Calculations on O-site vacancy in an amorphous InGaZnO$_4$ model cooled at 3 K/ps (168-atom sample no. 7) with DD-PBE0 + transition-state theory with r2SCAN prefactors (remark: a learned potential made the glass; not checked against measurements) yield a log10 of the defect's diffusivity in cm²/s (charge +2, at 100 °C) of -20.8, a log10 of the defect's diffusivity in cm²/s (charge +2, at 200 °C) of -17.0, a log10 of the defect's diffusivity in cm²/s (charge +2, at 300 °C) of -14.5 and a log10 of the defect's diffusivity in cm²/s (charge +2, at 400 °C) of -12.7.
With DD-PBE0 + transition-state theory with r2SCAN prefactors, we obtain for H interstitial in amorphous In-Ga-Zn-O (In:Ga:Zn = 1:2:1) (171-atom sample no. 3) (remark: a learned potential made the glass; the activation energy is too high, to judge by measurements) a log10 of the defect's diffusivity in cm²/s (charge +1, at 100 °C) of -18.3, a log10 of the defect's diffusivity in cm²/s (charge +1, at 200 °C) of -14.7, a log10 of the defect's diffusivity in cm²/s (charge +1, at 300 °C) of -12.3 and a log10 of the defect's diffusivity in cm²/s (charge +1, at 400 °C) of -10.6.